Crystal  Space group  Theory  Remark  Energy of formation [eV per atom]
Ca2AlIn3O8  Pm  rMS-RPBEl  -  -2.02
BaSr$_2$Zr$_3$O$_9$  No. 123  DFT-HSE06  doubtful  -3.39